Formula & Symmetry & System & Method & Average volume per atom [A^3/atom] \\
\hline
Au5Zn4Ge & P4/mmm & - & HISS & 16.2 \\
OsRbCsO$_{4}$ & I$\bar{4}$ & - & DFT (LDA) & 24.0 \\
Zr2AuGa3 & R-3m & +1.2% biaxial strain in the (11-20) plane & DFT-PBEsol & 17.4 \\
NpSi$_{2}$ & C2/c & uniaxial strain ε = +3.6% along [010] & DFT-PBEsol & 18.0 \\